Simulation summary

| compound | space group | system | method | remark | result |
|---|---|---|---|---|---|
| HgNO$_{3}$I | Pnma | - | rVV10 | - | theoretical band gap 1.94 eV |
| Mg$_{5}$Zn$_{4}$ | I4/mmm | (100) face, film thickness 13.1 Å | PET-MAD-S 1.6 (machine-learned potential) | - | surface energy per unit area 0.80 J m⁻² |
| UGa$_{3}$ | Pm-3m | Cd at the Ga position, 1 out of 24 | DFT (PBEsol) | - | average DOS within approximately ±0.4 eV of the Fermi level 1.281 states/eV per atom; total spin magnetic moment of the cell 0.000 μB |
| CaV3O8 | C2/m | (110) surface, 9.3 Å film | r2SCAN meta-GGA | - | mean distance to the closest neighbouring atom 1.734 Å; slab thickness between the outermost nuclei 7.324 Å; minimum atomic pair distance r$_{min}$ 1.595 Å |
| Ba$_{6}$Mg$_{2}$In | Fmmm | neutral Ba-site vacancy (next to 9 Ba, 2 In and 2 Mg), simulation box of 27 atoms | BEEF-vdW | - | average DOS within approximately ±0.4 eV of the Fermi level 1.173 states/eV per atom |
| PdCu2Sn2 | P-6m2 | (11-20) surface, 4.4 Å film | optB88-vdW | - | theoretical band gap 0.00 eV |
| W2Mo2STe7 | P3m1 | - | HSE06 hybrid DFT | - | theoretical width of the largest electronic gap close to E$_{F}$ 0.508 eV; theoretical E$_{LUMO}$ − E$_{HOMO}$ 0.508 eV |
| MgMnAu2 | - | (110) film, about 9 Å thick, with Cd for the outermost Mg | N12 | - | average DOS within approximately ±0.2 eV of the Fermi level 0.571 states/eV per atom; maximum site-projected spin moment 3.798 μB |
| CrPdP | P-62m | (10-10) face, film thickness 21.9 Å | DFT (PBEsol) | - | mean distance to the closest neighbouring atom 2.393 Å; slab thickness between the outermost nuclei 20.35 Å; minimum atomic pair distance r$_{min}$ 2.318 Å |
| AgCu$_{2}$ | P-3m1 | - | HSE06 hybrid DFT | - | average DOS within approximately ±0.2 eV of the Fermi level 0.226 states/eV per atom; ⟨v$_{F}$⟩ 14.58 10⁵ m/s |
| ordered In$_{0.25}$Al$_{0.75}$As$_{0.5}$Sb$_{0.5}$ | P3m1 | (11-20) face, film thickness 10.6 Å | MS-B86bl | - | theoretical minimum direct band gap 1.168 eV |
| calcium metavanadate | C2/c | (001) face, film thickness 11.1 Å | r2SCAN meta-GGA | - | E$_{vac}$ − E$_{CBM}$ 4.09 eV |
| Ba$_{3}$MnSn$_{2}$O$_{9}$ | P-3m1 | Bi at the Sn position, 1 out of 4 | SOGGA | doubtful: it includes the strain energy of another functional's geometry | substitution energy 2.42 eV |
| RhAsS | Pmn21 | (010) surface, 9.4 Å film | r2SCAN meta-GGA | - | surface energy per unit area 1.90 J m⁻² |
| copper aluminium diselenide | P4$_{2}$/m | (101) face, film thickness 4.2 Å | DFT-LDA | - | E$_{vac}$ − E$_{CBM}$ 3.63 eV |
| In$_{2}$GaAl$_{3}$Sb$_{6}$ | Pmm2 | - | HSE06 hybrid DFT | - | lattice constant a 4.445 Å; b 13.34 Å; unit cell dimension c 6.286 Å |